* am-InGaZnO4, Zn atom (bonded to 3 O; to 4 O without the defect; 1.71 Å from the defect) at an O vacancy holding one H (charge -1; as H on metal; the missing O was bonded to 1 In, 2 Ga and 1 Zn; nearest metals Ga at 1.5 Å, Zn at 1.7 Å, In at 2.4 Å, Ga at 2.5 Å and Ga at 2.9 Å): HSE06 on r²SCAN geometries (remark: such values missed their lab check; a learned potential made the glass; it may ionize in a larger cell; metals trap two of the electrons, and in HSE06 such forms are almost never as stable as charge +1) ⁶⁷Zn NMR quadrupolar coupling parameter C_Q 20.7 MHz
* Ti5Si3 [#193], iron at an interstitial site (Fe(i)): RPBE on r²SCAN geometries (remark: not checked against measurements) dissolution energy of Fe, referenced to bulk Fe 1.09 eV
* cation-codoped polar orthorhombic Hf0.5Zr0.5O2 containing Ba (3.12% of cation sites) and W (3.12% of cation sites), zero stress, single Hf15Zr15BaWO64 SQS, homogeneous polarization switching via Pbcm, O ions crossing the cation planes: HSE06 on r²SCAN+rVV10 geometries calculated E_g (at the transition state) 3.61 eV
* amorphous In-Ga-Zn oxide (In:Ga:Zn = 1:2:1), O atom (bonded to 1 In, 1 Ga and 1 Zn; 3.05 Å from the defect) at an O vacancy holding one H (charge +1; as H on metal; the missing O was bonded to 1 In and 2 Ga; nearest metals Ga at 1.8 Å, In at 2.3 Å, Zn at 2.8 Å, Zn at 2.8 Å and Zn at 3.1 Å): HSE06 on r²SCAN geometries (remark: such values missed their lab check; a learned potential made the glass) ¹⁷O quadrupolar coupling constant C_Q 5.55 MHz
* 4H-SiC [#186], iron substituting for silicon (Fe(Si)), at the h site of Si, total magnetic moment 4 μ_B for q = 0 and 5 μ_B for q = -1: HISS (remark: such barriers missed their lab check, and real ones can be far lower) E_b (Marcus), hole capture, q = -1 0.36 eV
* WBr5* → WBr4* + Br* on tetragonal WSi2(112), Si-terminated, 4.8 CH3 nm⁻² precoverage, lateral cell area: 1.24 nm²: optB88-vdW//rev-vdW-DF2 (remark: the same calculation in rev-vdW-DF2 missed its lab check on clean surfaces' barriers; the surface itself rearranges; the layer rearranges into a higher form than its reference, and a lower one may exist; any barrier to entering the layer is left out) transition-state level on the energy profile, with the gas-phase reactant as zero -0.55 eV
* 2H-MoS2 [P63/mmc], O on S's site next to interstitial H, 2H polytype, at the measured lattice, charge 0, Cs symmetry, local vibrational mode: the 2nd highest of 4, a bend or wag of H across its bond to O: HSE06 mode frequency (harmonic) 839 cm-1
* cristobalite-like GeSe2 [#122], palladium at an interstitial site (Pd(i)): HSE06 nearest-neighbour Pd–Se distance, charge state +1 2.51 Å, nearest-neighbour Pd–Se distance, charge state 0 2.38 Å
* In-Zn-O in the amorphous phase (In:Zn at. ratio 1:3), O atom (neighbours Zn at 1.99 Å (which has 5 O), Zn at 2.01 Å (4 O), Zn at 2.07 Å (4 O), In at 2.09 Å (6 O); 2.42 Å from the defect) at interstitial H (charge -1; as H on metal; nearest metals Zn at 1.6 Å, In at 1.9 Å, Zn at 2.7 Å, Zn at 3.0 Å and Zn at 3.1 Å): HSE06 on r²SCAN geometries (remark: such values missed their lab check; a learned potential made the glass; usually not the lowest form at this charge) ¹⁷O quadrupolar coupling constant C_Q 5.15 MHz, η_Q 0.49
* intermediate complex in the ligand exchange MoH(O)2Cl + BH3 → MoH2(O)2 + BH2Cl in the gas phase, singlet, whose only reacting bonds are the old Mo-Cl and the new Mo-H, off the path: ωB97X-D3(BJ) entropy with respect to the infinitely separated reactants (298 K, 1 bar) -131.7 J/(mol K), O–B bond length (additional bond between the reactants) 1.35 Å, Mayer bond order (MBO) of the additional O–B bond linking the reactants 1.15, total Hirshfeld charge of the reactant 1 fragment -0.06 e
* an extra Mg atom in amorphous ZrO2, charge +2, mean over cells' lowest sites: r2SCAN (remark: this method missed its lab check; a learned potential made the glass) distance between Mg and the closest atom 1.99 Å
* amorphous In-Ga oxide (In:Ga = 1:2), random atom, defect-free: r²SCAN ΔSCF (remark: not checked against measurements; a learned potential made the glass) mean Ga 2p core-level binding-energy shift over 16 sites (relative to the Ga mean in the defect-free film) -0.12 eV, ΔBE(Ga 2p) relative to the Ga mean in the defect-free film (min of 16 sites) -0.53 eV, ΔBE(Ga 2p) relative to the Ga mean in the defect-free film (max of 16 sites) 0.31 eV, 1σ of the Ga 2p CLS (N = 16 sites) 0.25 eV, Ga 2p BE shift vs. the defect-free film's Ga mean (average of the 7 sites with 4 O as bonded neighbors) -0.16 eV, Ga 2p BE shift vs. the defect-free film's Ga mean (average of the 8 sites with 5 O as bonded neighbors) -0.09 eV
* gas-phase ligand exchange between ReCl5 and Zn(C2H5)2 to form Re(C2H5)Cl4 and Zn(C2H5)Cl: ωB97M-V//ωB97X-D3(BJ) (ωB97X-V for some structures) Eckart tunneling coefficient of the highest-lying transition state at 100 °C 1, Eckart tunneling coefficient of the highest-lying transition state at 200 °C 1, Eckart tunneling coefficient of the highest-lying transition state at 300 °C 1, Eckart tunneling coefficient of the highest-lying transition state at 400 °C 1
* amorphous Ga-Zn oxide (Ga:Zn = 1:2), O atom (bonded to 2 Ga and 2 Zn; 3.57 Å from the defect) at an O vacancy with one H 2.6 Å away (charge -1; as H on metal; the missing O was bonded to 4 Zn; the metals nearest to the vacant site are Zn at 1.5 Å, Zn at 1.6 Å, Zn at 1.8 Å, Zn at 2.1 Å and Zn at 3.5 Å): LAK on r²SCAN geometries (remark: such values missed their lab check; a learned potential made the glass; metals trap two of the electrons, and in HSE06 such forms are almost never as stable as charge +1) ¹⁷O quadrupolar coupling constant C_Q -3.25 MHz
* Pt atom inserted into amorphous Ru46W28N26, inserted into the largest voids, then relaxed, average over sites: r2SCAN (remark: this method missed its lab check; a learned potential made the glass; single hops understate the barrier to diffusion) lowest hopping barrier (single jump) 1.16 eV
* reaction Ni(iPr-amd)* + H* → Ni* + HiPr-amd* on Ni/Si-terminated NiSi(010) (axes b < a < c), HiPr-amd: N,N'-diisopropylacetamidine, iPr-amd: N,N'-diisopropylacetamidinate: optB88-vdW//rev-vdW-DF2 (remark: the same calculation in rev-vdW-DF2 missed its lab check) energy barrier measured from the isolated adsorbed reactants 1.47 eV
* Y atom inserted into amorphous Ru80P20, inserted into the largest voids, then relaxed, average over sites: PBEsol on r²SCAN geometries (remark: not checked against measurements; a learned potential made the glass) E_sol (ref. bulk Y) -0.43 eV
* HfZrO4 [#7], tantalum-vacancy pair (Ta(Hf)–V(O)), polar orthorhombic phase, Hf and Zr in alternate (001) planes, charge -2, spin 1/2, on the O site with 1 Hf and 2 Zr at a mean 2.11 Å, about C1 symmetry, nucleus: O with 2 Zr at 2.03 to 2.16 Å and 1 Hf at 2.09 Å, 3.61 Å from the atom with the most spin: r²SCAN on HSE06 geometries (remark: the sign means little, as η is near 1) nuclear quadrupole coupling constant of ¹⁷O 1.05 MHz
* Si(100) (2×1) surface with two H per dimer, one on each dimer atom, reaction Si-H* + Cu(dmap)2 → Si-Cu(dmap)* + Hdmap (ligand exchange on a hydrogen-ended surface; dmap = 1-dimethylamino-2-propoxo), lateral cell area of 1.18 nm²: RPBE//r²SCAN+rVV10 (remark: not checked against measurements; a lower path may exist; the saddle may be that of another motion) overall kinetic barrier for reaction and desorption (largest cumulative climb between any state and a later one) 1.24 eV
* (0001) face of α-quartz (SiO2) carrying 9.7 geminal silanol groups per square nanometre, ordered monolayer of the aminosilane C10H16F9NSi (O-H* + R-SiMe2(NMe2) → O-SiMe2R* + HNMe2, R = 1H,1H,2H,2H-perfluorohexyl), 3.25 molecules per square nanometre, with 2 in the computational cell: rev-vdW-DF2 (remark: this kind of calculation missed its lab check; such tilts were far too large) tail tilt ⟨θ⟩ from the surface normal 11 deg
* Al3Sc [#221], L12 structure, uniaxial-strain loading normal to (100) (transverse strains zero): r2SCAN elastic strain energy per atom under a tensile strain of 1.2% 1.5 meV/atom, elastic strain energy per atom under a tensile strain of 3% 9.3 meV/atom, elastic strain energy per atom under a tensile strain of 6% 35.0 meV/atom, elastic strain energy per atom under a tensile strain of 9% 73.4 meV/atom, elastic strain energy per atom under a tensile strain of 12% 120.4 meV/atom
* bare CoSi2(111), ending in a Si-Co-Si trilayer, ordered monolayer of the thiol C8H18S (R-SH → RS* + ½ H2, R = octyl): BEEF-vdW on rev-vdW-DF2 geometries (remark: this kind of calculation missed its lab check) most stable coverage by energy per molecule (among 3.28, 4.1 and 5.47) 3.28 molecules/nm²
* gas-phase dissociation YH(OiPr)2 → Y(OiPr)2 + H: B2GP-PLYP-D3(BJ)//ωB97X-D3(BJ) (remark: not checked against measurements) bond dissociation energy at 0 K 2.79 eV
* an O vacancy near the interface of GeO2 on Ge(111), 4.7 Å into the amorphous GeO2 from interface 1, at a site bonded to 2 Ge: HSE06 (remark: one site in one model; this method missed its lab check) A_iso(73Ge) of the atom with the highest spin population, q = +1 -725.9 MHz